Computed values

| Formula | System | Functional | Remark | Fermi level position above the CBM [eV] |
|---|---|---|---|---|
| W-doped anatase TiO₂ (I41/amd) with 6.25% of the Ti sites substituted (1.8×10²¹ cm⁻³) | neutral dopants in a periodic supercell, undoped r2SCAN lattice parameters, without SOC | DFT-r2SCAN | not checked against measurements; the band is ill-defined at some k-points; the Fermi level is uncertain | 0.738 |
| GaSb (F-43m) with a substitutional silicon concentration of 1.1×10²¹ cm⁻³ (6.25% of the gallium sublattice) | periodic doping, neutral charge state, lattice vectors held at pristine r2SCAN+rVV10 values, SOC off | HSE06 on r²SCAN geometries | not checked against measurements; the sampled k-points may miss some valleys | 0.669 |